{"formula": "Ti2CS", "sg": "P63/mmc", "case": "(11-20) surface, 6.3 Å film", "xc": "r2SCAN", "density of states within about 0.2 eV of the Fermi level [states/eV per atom]": 0.469}
{"formula": "CaAg(100) surface", "sg": "Cmcm", "case": "6.1 Å thick film", "xc": "vdW-DF-C09", "density of states within about 0.2 eV of the Fermi level [states/eV per atom]": 0.585}
{"formula": "WMo2(0001) surface", "sg": "P-3m1", "case": "8.2 Å thick film", "xc": "r²SCAN+rVV10", "density of states within about 0.2 eV of the Fermi level [states/eV per atom]": 0.771}
{"formula": "Zr2CN(11-20) surface", "sg": "R-3m", "case": "4.9 Å thick film", "xc": "PBEsol", "density of states within about 0.2 eV of the Fermi level [states/eV per atom]": 0.411}
{"formula": "fcc aluminum(111) surface", "case": "11.7 Å thick film", "xc": "WC", "density of states within about 0.2 eV of the Fermi level [states/eV per atom]": 0.471}
{"formula": "Ga2CO", "sg": "P3m1", "xc": "PBE+D3(BJ)", "density of states within about 0.2 eV of the Fermi level [states/eV per atom]": 0.131}
{"formula": "Pt3S2Se4", "sg": "Cm", "case": "(010) surface, 5.6 Å film", "xc": "LDA", "remark": "doubtful", "density of states within about 0.2 eV of the Fermi level [states/eV per atom]": 0.346}
{"formula": "Ta3CN2", "sg": "Amm2", "case": "(010) surface, 4.5 Å film", "xc": "WC", "density of states within about 0.2 eV of the Fermi level [states/eV per atom]": 1.005}
{"formula": "zirconium mononitride(10-10) surface", "sg": "P63/mmc", "case": "11.0 Å thick film", "xc": "PBE", "density of states within about 0.2 eV of the Fermi level [states/eV per atom]": 0.370}
{"formula": "Hf2Ni3Si4(110) surface", "sg": "Cmce", "case": "7.2 Å thick film", "xc": "r2SCAN", "density of states within about 0.2 eV of the Fermi level [states/eV per atom]": 0.453}
{"formula": "WGe(001) surface", "sg": "P213", "case": "5.0 Å thick film", "xc": "r2SCAN", "density of states within about 0.2 eV of the Fermi level [states/eV per atom]": 0.410}
{"formula": "Li2AgAl(110) surface", "sg": "F-43m", "case": "6.6 Å thick film", "xc": "PBEsol", "density of states within about 0.2 eV of the Fermi level [states/eV per atom]": 0.422}
{"formula": "Ta3B2", "sg": "P4/mbm", "xc": "PBE", "density of states within about 0.2 eV of the Fermi level [states/eV per atom]": 0.282}
{"formula": "Ga2PSb", "sg": "R-3m", "case": "(11-20) surface, 5.6 Å film", "xc": "RPBE+D3", "density of states within about 0.2 eV of the Fermi level [states/eV per atom]": 0.578}
{"formula": "PbBi", "case": "slab model of the (110) surface, around 12 Å thick, {100} surface in the parent cubic setting, substitutional Zn on the outermost Pb sites", "xc": "PBEsol", "remark": "doubtful", "density of states within about 0.2 eV of the Fermi level [states/eV per atom]": 0.586}
{"formula": "C11b Cr2Al(110) surface", "sg": "I4/mmm", "case": "6.2 Å thick film", "xc": "LDA", "remark": "doubtful", "density of states within about 0.2 eV of the Fermi level [states/eV per atom]": 0.837}
{"formula": "rutile vanadium dioxide(100) surface", "sg": "P42/mnm", "case": "6.8 Å thick film", "xc": "PBE", "density of states within about 0.2 eV of the Fermi level [states/eV per atom]": 0.382, "spin polarisation near the Fermi level [%]": 95.37, "largest spin moment on one atom [μB]": 1.438}
{"formula": "Fe4Ni", "case": "slab model of the (100) surface, around 12 Å thick, {211} surface in the parent cubic setting, substitutional Ru on the outermost Fe sites", "xc": "PBE+rVV10L", "density of states within about 0.2 eV of the Fermi level [states/eV per atom]": 1.393, "spin polarisation near the Fermi level [%]": -2.85, "largest spin moment on one atom [μB]": 2.450}
{"formula": "vanadium(III) oxide chloride", "sg": "Pmmn", "xc": "PBE+D3(BJ)", "density of states within about 0.2 eV of the Fermi level [states/eV per atom]": 0.746, "spin polarisation near the Fermi level [%]": 100, "largest spin moment on one atom [μB]": 1.879, "experiment": "ordered moment = 1.48 μB (orthorhombic, for V, 4 K)"}
{"formula": "Pd2In3", "sg": "P-3m1", "xc": "LDA", "density of states within about 0.2 eV of the Fermi level [states/eV per atom]": 0.325}
{"formula": "PdTiMoS6", "sg": "Cm", "case": "2D sheet, 3-layer-thick film", "xc": "PBE", "density of states within about 0.2 eV of the Fermi level [states/eV per atom]": 0.219}
{"formula": "MoSeTe", "sg": "P21/m", "case": "sheet, 1 layer", "xc": "PBE+D3(BJ)", "density of states within about 0.2 eV of the Fermi level [states/eV per atom]": 0.323}
{"formula": "RuCoSi2", "sg": "P21", "xc": "optB88-vdW", "density of states within about 0.2 eV of the Fermi level [states/eV per atom]": 0.628, "spin polarisation near the Fermi level [%]": -11.21, "largest spin moment on one atom [μB]": 0.499}
{"formula": "PdNiAgIn2", "sg": "P3m1", "case": "(11-20) surface, 6.5 Å film", "xc": "PW91", "remark": "doubtful", "density of states within about 0.2 eV of the Fermi level [states/eV per atom]": 0.562}
{"formula": "rock-salt hafnium mononitride(001) surface", "sg": "Fm-3m", "case": "4.5 Å thick film", "xc": "PBEsol", "density of states within about 0.2 eV of the Fermi level [states/eV per atom]": 0.469}
{"formula": "metallic rhodium(110) surface", "sg": "Fm-3m", "case": "4.0 Å thick film", "xc": "PBEsol", "density of states within about 0.2 eV of the Fermi level [states/eV per atom]": 2.116}
{"formula": "molybdenum", "case": "slab model of the (110) surface, ≈9 Å thick, Mo → Fe substitution at the outermost Mo sites", "xc": "PBE", "density of states within about 0.2 eV of the Fermi level [states/eV per atom]": 1.040, "spin polarisation near the Fermi level [%]": -20.74, "largest spin moment on one atom [μB]": 2.558}
{"formula": "Mo2Re", "sg": "Fmmm", "xc": "PBEsol", "density of states within about 0.2 eV of the Fermi level [states/eV per atom]": 0.881, "mean Fermi velocity [10⁵ m/s]": 6.519}
{"formula": "Th2SiGe(010) surface", "sg": "Pmc21", "case": "5.9 Å thick film", "xc": "PBEsol", "density of states within about 0.2 eV of the Fermi level [states/eV per atom]": 1.176}
{"formula": "AuTl2", "sg": "I4/mcm", "case": "(101) surface, 11.4 Å film", "xc": "PBE", "remark": "doubtful", "density of states within about 0.2 eV of the Fermi level [states/eV per atom]": 0.374}
{"formula": "ZrTa2Si6(001) surface", "sg": "C222", "case": "6.7 Å thick film", "xc": "r2SCAN", "density of states within about 0.2 eV of the Fermi level [states/eV per atom]": 0.804}
{"formula": "Si3C2Ge(11-20) surface", "sg": "P3m1", "case": "6.5 Å thick film", "xc": "PBEsol", "density of states within about 0.2 eV of the Fermi level [states/eV per atom]": 0.173}